DFT results

Within OFR2, a P dopant on a C site in Ti2CO in I41/amd (1 in 8) (remark: doubtful: it includes the strain energy of another functional's geometry) is found to have a substitutional energy of 2.05 eV. Within r2SCAN, an Y dopant on a Sc site (site 2 of 3) in B-type Sc2O3 (1 in 18) is found to have a lattice constant a of 13.28 Å, a b of 3.210 Å, a unit-cell parameter c of 8.043 Å, a mean distance between the dopant and its 6 nearest neighbours of 2.255 Å and a relative change in volume per atom of 1.426 %. The (0001) facet of Sc3Rh2 in P-3m1 (11.0 Å film) was studied in HSE06 (remark: doubtful: it includes the strain energy of another functional's geometry), where its surface energy equals 1.02 J/m2. The (101) facet of Cr2CoB2 in P4/mbm (6.5 Å film) was studied in r2SCAN+rVV10, where its WF equals 4.19 eV. Within PBEsol, a substitutional Cl dopant in 2H-Ge (1 in 36) is found to have a substitutional energy of 1.40 eV. Within r2SCAN, T2-phase Ta5B2Ge is found to have a DOS near E_F (about ±0.4 eV) of 0.311 states/eV per atom. W4Mo2C3 in Cm was studied in PBEsol, where its formation energy from the elements equals -0.13 eV atom⁻¹. Ti3WAl2C2 in P3m1 was studied in BEEF-vdW, where its DOS near E_F (about ±0.4 eV) equals 0.401 states/eV per atom.